{"compound": "atomic H on Si-precovered Ru(0001) (12.6 Si/nm²)", "system": "cell cross-section 1.59 nm^2", "method": "r2SCAN+rVV10//rev-vdW-DF2", "remark": "the same calculation in rev-vdW-DF2 missed its lab check on clean surfaces; an adsorbed state may be short-lived; the layer has a lower arrangement that the search missed; the search may have missed a lower arrangement of the layer; the clean surface's cell may differ in width", "weakening of adsorption relative to the clean surface (positive if weaker) [eV]": 0.00}
{"compound": "OH adsorbed on Mo(110) precovered with 1.7 C6H6 per nm²", "system": "1.75 nm² cell", "method": "r2SCAN+rVV10//rev-vdW-DF2", "remark": "the same calculation in rev-vdW-DF2 missed its lab check on clean surfaces; the clean surface's cell may differ in width", "weakening of adsorption relative to the clean surface (positive if weaker) [eV]": 0.13}
{"compound": "SiH3 on Cl-precovered Rh(211) (5.6 Cl/nm²)", "system": "cell cross-section 1.07 nm^2", "method": "optB88-vdW//rev-vdW-DF2", "remark": "the same calculation in rev-vdW-DF2 missed its lab check on clean surfaces; an adsorbed state may be short-lived; a bond is so stretched that an adsorbate may be little more than its pieces", "weakening of adsorption relative to the clean surface (positive if weaker) [eV]": 0.55}